First-principles data

an isolated Ti adatom on Cu(111) under 3% biaxial compressive strain was studied in r2SCAN+rVV10 (remark: not checked against measurements), where its adatom migration barrier for hopping in the most favourable direction equals 0.005 eV. A Ga atom (bonded to 4 O; 3.06 Å from the defect) at interstitial H (charge +1; as a hydroxyl; nearest metals Ga at 2.5 Å, Ga at 2.6 Å, Ga at 3.1 Å, Ga at 3.4 Å and Ga at 3.5 Å) in non-crystalline Ga-Zn oxide of metal composition Ga:Zn = 5:1 was studied in LAK on r2SCAN geometries (remark: such values missed their lab check; a learned potential made the glass; the sign means little, as η is near 1), where its nuclear quadrupole coupling constant C_Q of ⁷¹Ga equals 20.1 MHz. Within rev-vdW-DF2 with HSE06 band edges, the Nb_Al defect in ordered In0.75Al0.25As in P-43m (ordered alloy, elemental reference states for all atomic chemical potentials) (remark: not checked against measurements) is found to have a defect formation energy at mid-gap of 2.01 eV and an energetically most favorable charge state, Fermi level halfway between VBM and CBM of 1 e. Within rev-vdW-DF2, an ordered monolayer of the phosphonic acid C18H39O3P (R-PO(OH)2 → RPO3H* + H*, R = octadecyl, H* on a surface anion) on bare β-Ga2O3(010) (2-molecule cell, 2.91 molecules/nm²) (remark: this kind of calculation missed its lab check; protons moved, so the layer isn't quite the equation's product; includes a rearrangement of the surface) is found to have a monolayer height, measured from the uncoated surface's highest atom to the molecules' highest atom with H omitted of 14.4 Å. Within PBEsol on HSE06 geometries, an O dangling bond (backed by one Si) with F in place of the O (charge 0; 5.8 Å into the amorphous SiO2 from the interface; nearest its centre are F at 0.0 Å, Si at 1.6 Å and O at 2.6 Å) in a stack of SiO2 on Si0.75Ge0.25(110) strained to Si (remark: atoms' shifts narrowly missed their lab check; one small model of the interface) is found to have an initial-state contribution to the defect-induced O 1s binding-energy shift of an atom 4.2 Å from the defect's center of 0.01 eV. Within HISS, the N_O–Sn_In pair in InGaZnO4 in P2/m (cation-ordered cell, In site with 6 O neighbours (mean In–O 2.19 Å), O site with 1 Ga + 3 In neighbours (mean 2.15 Å), total moment 1 μB at q = +3 and 2 μB at q = +2, metastable configuration at q = +2) (remark: it has rearranged away from the named sites; one charge is never the lowest (negative U); the pair isn't bound at some charges; such values missed their lab check) is found to have a Franck-Condon photoionization energy for electron release from charge +2 of 2.17 eV and a vertical photoluminescence energy for hole capture at charge +2 of 1.87 eV. Within HISS, N on O's site near the interface of SiO2 on Si(001) (0.5 Å into the amorphous SiO2 from interface 2, at a site bonded to 2 Si, Fermi level at the VBM of Si, against N2 molecules and O2 molecules) (remark: one site in one model; includes a wider rearrangement of the stack; not checked against measurements) is found to have a ΔHf (q = +1) of 5.48 eV. Within r2SCAN+rVV10//rev-vdW-DF2, the reaction NiCp(NO)* → Ni(NO)* + (Cp)* on Al/Ni-terminated NiAl(110) precovered with 2.1 CH3CH(CH2)CH3 per nm² (in-plane cell area 0.94 nm²) (remark: the same calculation in rev-vdW-DF2 missed its lab check on clean surfaces' barriers; a lower path may have been missed; DFT didn't follow the whole path) is found to have an ETS − EIS, with the adsorbed reactant as initial state of 2.51 eV and an apparent activation barrier, referenced to the gas-phase reactant of -0.31 eV. An O atom (bonded to 4 Al at 1.81 to 2.11 Å; 3.9 Å into the amorphous Al2O3 from the interface) in a stack of a-HfO2/a-Al2O3 stack was studied in PBEsol ΔSCF on HSE06 geometries (remark: atoms' shifts narrowly missed their lab check; one small model of the interface), where its O 1s chemical shift from the average binding energy in the bulk-like region of the amorphous Al2O3 equals 0.60 eV, its initial-state contribution to the O 1s core-level shift relative to the mean line inside the amorphous Al2O3 equals 0.58 eV and its core-hole screening contribution to the O 1s shift with respect to the average line in the interior of the amorphous Al2O3 equals 0.02 eV. Within r2SCAN molecular dynamics, a lattice P atom given an initial recoil energy in GaP in F-43m ([1 0.08 0.09] recoil in a 144-atom cell at 0 K, 4-fold Ga coordination, launched 55° from the vector to a bonded neighbour, initial line of flight passing 1.4 Å from the Ga atom 4.3 Å ahead) is found to have a maximum PKA displacement at a recoil energy of 6.91 eV of 1.43 Å, a maximum PKA displacement at a recoil energy of 9.95 eV of 2.27 Å, a maximum PKA displacement at a recoil energy of 11.9 eV of 2.71 Å, a maximum PKA displacement at a recoil energy of 14.3 eV of 3.01 Å, a maximum PKA displacement at a recoil energy of 15.7 eV of 5.00 Å and a maximum PKA displacement at a recoil energy of 17.2 eV of 5.33 Å. Within rev-vdW-DF2, H adatom on Ni-terminated δ-Ni2Si(100) (b < a < c setting) with 7.6 CH3 nm⁻² preadsorbed (in-plane cell area 1.05 nm²) (remark: this method missed its lab check on clean surfaces; the search may have missed a lower arrangement of the layer) is found to have a formation energy w.r.t. H2 gas of -0.05 eV and an adsorption energy penalty vs. the clean surface (positive = weaker binding) of 0.22 eV. polar orthorhombic (Pca21) ZrO2 with Y on 12.5% of the cation sites and compensating vacancies on 3.12% of the O sites ((001) film at -2% biaxial strain, one quasi-random Zr28Y4O62 cell) was studied in r2SCAN (remark: not checked against measurements; a more distorted form of the stress-free polar phase is lower), where its one third of the trace of the optical dielectric tensor equals 4.84. Within r2SCAN, the Pd_Mg defect in MgO in Fm-3m (charge state +2) is found to have an isotropic on-site force constant of Pd of 38.7 eV/Å². The reaction Sn* + 4 F* + 2 CH3OH(g) → Sn vacancy + SnF2(OCH3)2(g) + 2 HF(g) at a top Sn atom (originally bonded to 6 F) on SnF4 (001) surface (surface area of 1.65 nm² per cell) was studied in r2SCAN+rVV10 (remark: this method missed its lab check on which materials etch), where its overall reaction energy per atom removed equals 5.06 eV. substitutional Se on the S sublattice next to an adjacent V_S in the same S sublayer of unsupported monolayer 2H-WS2 was studied in r2SCAN+rVV10, where its ground-state charge for electron chemical potential at midgap equals 0.00 e. Within PBEsol ΔSCF on r2SCAN+rVV10 geometries, a C atom (in C8H24N4Ta; bonded to 3 H and N; one of 8 alike) of the adsorbed product of the step O-H* + Ta(NMe2)5 → O-Ta(NMe2)4* + HNMe2 on surface-hydroxylated m-HfO2(001) (7.6 OH_br/nm²) (adsorbed at a surface density of 0.95 × 10¹⁴ per cm²) (remark: not checked against measurements; the product may have lower forms) is found to have a C 1s core-level shift vs. C bonded to 3 H and N in gas-phase Ta(NMe2)5 of -0.20 eV. Within LAK on r2SCAN geometries, Zn2SnO4 (P4122) doped with 1.5×10^21 cm^-3 Ta on Zn sites (6.25% substitution) (dopants: neutral and periodic, site neighbors: 6 O, lattice: undoped r2SCAN, site symmetry: 1, SOC: off) (remark: not checked against measurements; its carriers are neither clearly free nor bound) is found to have a calculated E − E_VBM of the second-lowest minority-spin impurity band in the gap, band average of 1.97 eV, a calculated bottom of the second-lowest minority-spin impurity band in the gap above the valence band edge of 1.60 eV, a calculated top of the second-lowest minority-spin impurity band in the band gap, measured from the valence-band maximum of 2.07 eV, an occupation of the second minority-spin in-gap impurity band counted up from the lowest of 100 %, a localisation on Ta of the second-lowest minority-spin in-gap impurity band of 6 % and a neighbor-atom character around Ta of the second-lowest in-gap impurity band in the minority-spin channel of 30 %. The C_i defect in zincite (ZnO) (q = +1, S = 1/2, no electron-phonon scattering, defect density 1e20 cm⁻³, orientational average) was studied in HSE06 (partly with r2SCAN force constants) + T-matrix and Boltzmann transport (remark: the same calculation in r2SCAN missed its lab check on dopants that give free carriers; the defect's scattering is probably a little low; leaves out scattering by the defect's spin or reorientation; from a small supercell, whose images affect the defect strongly; rough, as an atom is too loosely held to be harmonic), where its phonon thermal conductivity at 200 K equals 52.0 W/m·K, its phonon thermal conductivity at 400 K equals 26.3 W/m·K and its phonon thermal conductivity at 600 K equals 17.3 W/m·K. an O-vacancy defect near the Hf0.5Zr0.5O2(100) (orthorhombic)/Al2O3 (amorphous) interface (0.0 angstroms inside the Al2O3 (amorphous) from interface 1) was studied in HISS (remark: one site in one model; one charge is only metastable; the glass itself may hold the carrier; the same calculation in HSE06 missed its lab check), where its CTL (-1/-2) relative to the o-Hf0.5Zr0.5O2 VBM equals 6.57 eV. Within PBEsol on HSE06 geometries, Mg on Si's site next to interstitial O in 4H-SiC in P63mc (4H polytype, charge +1, spin 1/2, on the quasi-cubic site of Si, about C1 symmetry, nucleus: Si with 4 C at 1.86 to 1.88 Å, 1.86 Å from the atom with the most spin, the lower in isotropic coupling's size of 2 such) is found to have a Voronoi atomic spin population ρ of 0.008 electrons. The recoil ejection of TiO from the surface of initially bare TiN(100), then modified (added O: 8.4 per nm²) (kick along the outward normal to the group TiO as a whole with ligands that it shared with its neighbours, which has 1 Ti-N, 3 Ti-O and 1 O-Ti bonds to the surface and whose Ti lies 0.25 Å below the highest atom, 0.71 nm² cell at 0 K, one trajectory after a recoil of 16.47 eV) was studied in r2SCAN molecular dynamics, where its m(TiO) within the atomic spheres at t = 79.26 fs equals 1.05 μB, its m(TiO) within the atomic spheres at t = 100.94 fs equals 1.06 μB and its m(TiO) within the atomic spheres at t = 126.43 fs equals 1.11 μB. Within PBEsol ΔSCF on r2SCAN+rVV10 geometries, a C atom (bonded to H and 2 C) of intact adsorbed acetylacetone (enol) on clean Cu2O(111) slab (adsorbed at a surface density of 0.81 × 10¹⁴ per cm²) (remark: not checked against measurements; another termination may be more stable; the surface is metastable, as it has a lower form; includes a rearrangement of the slab; less sure, as electrons probably drifted into a level that the hole pulls down) is found to have a ΔBE(C 1s) vs. C bonded to H and 2 C in Hacac(g) of -0.07 eV. Within HSE06 + one-dimensional multiphonon theory, the C_i defect in monoclinic ZrO2 in P21/c (total spin moment of 1 μB in the -3 charge state and 0 μB in the -4 charge state, with a metastable structure in the -3 charge state) (remark: one charge is never the lowest (negative U); the same atoms are lower as another defect; the repulsion is overstated; depends on where the coupling is taken; such values missed their lab check badly, and real capture can be far faster) is found to have an electron trapping cross-section at room temperature, direct multiphonon mechanism, trap charge -3 before capture of 2.2e-20 cm², an electron trapping cross-section at 150 K, direct multiphonon mechanism, trap charge -3 before capture of 4.5e-22 cm², an electron trapping cross-section at 450 K, direct multiphonon mechanism, trap charge -3 before capture of 1.7e-19 cm², an electron capture coefficient Cn at room temperature by direct multiphonon capture, initial charge state -3 of 1.5e-13 cm³/s and a thermal activation energy of σn near 300 K, electron capture at q = -3 of 0.13 eV. Within LAK ΔSCF on r2SCAN geometries, the nearest metal to an H on metal at an O vacancy holding one H (charge +1) in amorphous phase of In-Ga-Zn-O with 10:1:1 cation stoichiometry (remark: not checked against measurements; a learned potential made the glass; without the cell's charged background, about 0.2 eV higher per unit of positive charge) is found to have an In 3d ⟨ΔEb⟩ over 15 In sites (zero at the mean In binding energy of the film without defects) of 0.35 eV, a lowest In 3d binding energy shift among 15 In sites with respect to the In average in the defect-free film of 0.10 eV, a highest In 3d core-level shift among 15 In sites, relative to the mean In 3d binding energy of the defect-free film of 0.66 eV and a ΔEB(In 3d) averaged over the 10 sites with a first coordination shell of 4 O and 1 H, measured from the mean In value in the film without defects of 0.30 eV.